Computed values

We ran r²SCAN on orthorhombic LiTiO(AsO4) in No. 62 and found that its K0 is 101 GPa.
When orthorhombic Ni4Cu in No. 71 is calculated with r²SCAN, the unscreened Drude ħω_p is 6.28 eV, the minimum Drude plasma frequency over polarization directions is 5.96 eV, the lowest plasmon frequency is 4.98 eV, the spectral width of the transmission window above the plasmon is 0.00 eV, the localized surface plasmon resonance quality factor −ε1/ε2 at 633 nm is 0.67 and the solar absorptance at zero transmittance is 27 %.
When orthorhombic Ba2Rh5As4 in No. 69 is calculated with r²SCAN, the interband imaginary permittivity ε″ at 3 eV is 10 and the interband imaginary permittivity ε″ at 5 eV is 6.0.
When monoclinic RbNaCdCl4 in No. 11 is calculated with HSE06, the calculated electronic band gap is 5.18 eV.
When orthorhombic La7In3N2 in No. 65 is calculated with r²SCAN, the crystallographic density Dx is 6.74 g/cc.
We ran r²SCAN on orthorhombic CuHPO3·2H2O in No. 19 and found that its maximum spin moment within an atomic sphere is 0.73 μB, its average spin splitting within 1 eV below the valence band maximum is 0.012 eV, its mean spin splitting ⟨ΔEs⟩ of the empty bands (lowest 1 eV) is 0.002 eV and its E(best non-AM order) − E(best AM order) is 1.9 meV per magnetic atom.
When orthorhombic K2AgZnBr5 in No. 36 is calculated with r²SCAN+rVV10 shifted to the HSE06 gap, the photon energy hν at the 1 per micron onset of direct absorption is 3.93 eV, the calculated absorption edge offset above Eg is 0.54 eV, the photon energy hν at the 10 per micron onset of direct absorption is 5.31 eV, the absorption coefficient at 589 nm from direct transitions is 0.00 per μm and the ideal solar cell efficiency for a 0.5 μm thick absorber with direct absorption only is 0.3 %.
When monoclinic KCuMnCl5 in No. 15 is calculated with r²SCAN+U+rVV10, the V/N is 24.6 A^3/atom.
When tetragonal Li2IrF6 in No. 136 is calculated with r²SCAN, the EFG tensor eigenvalue Vzz for Li is -0.041 ×10²¹ V/m², the EFG asymmetry parameter η at the Li site is 0.24, the Li NQCC (absolute value) is 0.040 MHz and the frequency of the uppermost Li NQR line is 0.020 MHz.
We ran r²SCAN on Y6PdAl2 in P42/mnm and found that its Re(ε) at 633 nm is -4.1 and its imaginary permittivity ε″ at 633 nm is 18.
We ran r²SCAN on orthorhombic La4SnGeN in No. 63 and found that its N_2p(EF) of N in states/(eV·N atom) is 0.050.
When YbBO3 in R-3c is calculated with r²SCAN, the O 2p orbital occupancy per atom is 4.9 and the band center ε_2p − E_VBM of occupied O states is -3.01 eV.
When MnRhTaO6 in P42nm is calculated with r²SCAN+U, the V/N is 10.5 A^3/atom.
We ran r²SCAN on rhombohedral Ag3Sc3TiS8 in No. 166 and found that its electron effective mass is 1.90 m₀.
When MgPd6In in P-6m2 is calculated with r²SCAN, the average QTAIM charge of Mg is 1.61 e, the average QTAIM charge of Pd is -0.41 e and the average QTAIM charge of In is 0.85 e.
When Sr3Fe2TeO9 in P-3c1 is calculated with r²SCAN+U, the maximum spin moment within an atomic sphere is 3.84 μB and the E(best non-AM order) − E(best AM order) is -11 meV per magnetic atom.